DFT results

| formula | symmetry | system | functional | remark | copper-63 isotropic hyperfine parameter [MHz] | anisotropic part (A∥ − A_iso)/2 of the ⁶³Cu hyperfine interaction [MHz] |
|---|---|---|---|---|---|---|
| α-quartz SiO2 | #154 | Ga–Cu complex (Ga_Si–Cu_i), charge -1, spin 1/2, about C1 symmetry, nucleus: Cu with 2 O at 1.96 to 2.29 Å and 1 Si at 2.34 Å, part of the defect and with the most spin | r²SCAN on HSE06 geometries | transition-metal guests' couplings missed their lab check; this charge is never the stable one | 3242 | 40.1 |